Q: What does PBE+D3(BJ) give for beta-cristobalite silicon dioxide (Fd-3m) (+1.2% uniaxial strain along [001])?
A: The computed band-gap energy is 5.38 eV.
Measurements on unstrained SiO2 (quartz, P3121) find a band gap of 9.0 eV (approximate).

Q: What does HSE06@PBE give for ordered Si0.5Ge0.5ZrO4 (Pmm2) (at 1 GPa)?
A: The computed band-gap energy is 3.13 eV.

Task: estimate the LDA result for ZrHf2Nb2N5 (Imm2) (on the lattice of ZrRu2Nb2N5).
Answer: computed band-gap energy 0.00 eV

Q: What does GW (G0W0@PBE) give for BNO4 (I-4)?
A: The computed band-gap energy is 9.53 eV.

Task: estimate the PBEsol+D3(BJ) result for Na3AsTe4 (I-42m) (at 3 GPa).
Answer: computed band-gap energy 0.00 eV

Task: estimate the PBEsol result for InBi (indium bismuthide) (R-3m).
Answer: computed band-gap energy 0.00 eV

Q: What does HSE06 give for a sheet of Mg2SnSe6Te?
A: The computed band-gap energy is 1.56 eV.

Task: estimate the PBE+D3(BJ)-ATM result for NbO2 (I41/amd).
Answer: computed band-gap energy 0.00 eV
Experimentally, NbO2 (I41/a) has a band gap of 0.88 eV.

Q: What does LDA give for ZrBe12 (I4/mmm)?
A: The computed band-gap energy is 0.00 eV.

Task: estimate the PBEsol result for MnGeO3 (manganese metagermanate) (R3c) (at 10 GPa) (remark: not the ground state).
Answer: computed band-gap energy 0.17 eV

Q: What does revPBE give for WTeO6 (P4mm)?
A: The computed band-gap energy is 0.37 eV.

Q: What does PBE0 give for Al2InSc3N6 (C2) (-1% uniaxial strain along [001])?
A: The computed band-gap energy is 3.20 eV.

Q: What does PBE give for Sn3HfO8 (P2/m) (on the lattice of HfTi3O8)?
A: The computed band-gap energy is 2.77 eV.

Q: What does TASK give for rhombohedral molybdenum(IV) sulfide (at 1.5 GPa)?
A: The computed band-gap energy is 0.87 eV.

Q: What does PBEsol give for Al6Ni5Pd (C2/m) (-0.75% biaxial strain in the (010) plane)?
A: The computed band-gap energy is 0.00 eV.

Q: What does HSE06@PBE give for α-gallia (R-3c) (+1% uniaxial strain along [0001])?
A: The computed band-gap energy is 4.35 eV.
As measured, unstrained Ga2O3 (α, corundum, R-3c) has a band gap of 5.1 eV.

Q: What does LAK give for ScAlO3 (scandium aluminate) (Cm) (-0.8% uniaxial strain along [100])?
A: The computed band-gap energy is 3.76 eV.

Task: estimate the GW (G0W0@PBE) result for ZnSiO3 (R32).
Answer: computed band-gap energy 5.51 eV

Q: What does optB88-vdW give for Cs2SeBrF6 (Fm-3m)?
A: The computed band-gap energy is 0.00 eV.

Q: What does PW91 give for AuCu2Bi3 (P-3m1)?
A: The computed band-gap energy is 0.00 eV.

Q: What does GW (G0W0@PBE) give for TiSiC2 (P63mc) (+1.6% biaxial strain in the (11-20) plane)?
A: The computed band-gap energy is 1.49 eV.

Q: What does HSE06 give for a two-dimensional crystal of ordered W0.5Mo0.5S2?
A: The computed band-gap energy is 2.44 eV.

Task: estimate the HSE06 result for Ti3Sr2BaO9 (P-3m1) (+2.25% biaxial strain in the (0001) plane, other dimensions held).
Answer: computed band-gap energy 3.06 eV

Q: What does HSE06@PBE give for ordered WSe0.25Te1.75 (P3m1)?
A: The computed band-gap energy is 1.03 eV.

Task: estimate the HSE06 result for AgKSeO6 (P312) (at 12 GPa).
Answer: computed band-gap energy 2.20 eV

Q: What does HSE06@PBE give for ZrHf2SSe5 (P3m1) (+1% biaxial strain in the (0001) plane)?
A: The computed band-gap energy is 1.16 eV.

Q: What does LDA give for Co7Ge4 (P-6m2) (+1.5% biaxial strain in the (0001) plane, other dimensions held)?
A: The computed band-gap energy is 0.00 eV.

Q: What does HSE06@PBE give for ordered GeS0.125Se0.875 (Pm) (+1.2% biaxial strain in the (001) plane)?
A: The computed band-gap energy is 1.53 eV.

Q: What does HSE06@PBE give for tetragonal thallium indium ditelluride?
A: The computed band-gap energy is 1.04 eV.
Experiment gives TlInTe2 (I4/mcm) a band gap of 0.86 eV (indirect).

Task: estimate the PBEsol result for AuI (gold monoiodide) (F-43m).
Answer: computed band-gap energy 0.00 eV

Q: What does HSE06 give for ordered Sn0.5Si0.5O2 (Cmmm)?
A: The computed band-gap energy is 4.27 eV.

Task: estimate the r2SCAN result for Al3GaIn2P6 (P-4m2) (-3% biaxial strain in the (110) plane, other dimensions held).
Answer: computed band-gap energy 1.66 eV